DFT results

| formula | space group | system | method | remark | result |
|---|---|---|---|---|---|
| wurtzite GaN | P63mc | As on N's site next to P on N's site, in its lowest form at each charge | HSE06 | not checked against measurements | Fermi level above EV at which the stable charge state changes between +2 and +1, for a hydrostatic volume change of -1.5% 1.025 eV; Fermi level above EV at which the stable charge state changes between +2 and +1, for a hydrostatic volume change of +1.5% 0.985 eV; ε(+2/+1) − E_VBM at -2% biaxial (001) strain 1.114 eV; ε(+2/+1) − E_VBM at +2% biaxial (001) strain 0.788 eV; thermodynamic transition level (+2/+1) relative to the valence band maximum, uniaxial stress along [100] giving -1% strain, energetically preferred orientation 1.066 eV; thermodynamic transition level (+2/+1) relative to the valence band maximum, uniaxial stress along [100] giving +1% strain, energetically preferred orientation 0.992 eV |
| low quartz (silica) | - | complex formed by a substitutional Mg impurity at the Si site and a substitutional S impurity at the O site (Mg_Si–S_O), charge +1, spin 1/2, about C1 symmetry, nucleus: S with 1 O at 1.59 Å and 1 Si at 2.32 Å, part of the defect and with the most spin | HSE06 | this charge is never the stable one; the isotropic part lacks core polarization | ³³S Fermi contact hyperfine coupling 53.4 MHz; anisotropic ³³S hyperfine parameter b (A∥ = a + 2b) 77.0 MHz |